tetragonal In8Sn (001) [I4/mmm], 10.0 Å thin film | rMS-RPBEl (remark: doubtful: it includes the strain energy of another functional's geometry) | surface energy per unit area 0.3 J/m2
tetragonal BeCdSn2As4 (100) [I-4], 14.5 Å thin film | optPBE-vdW (remark: doubtful: it includes the strain energy of another functional's geometry) | surface energy per unit area 0.7 J/m2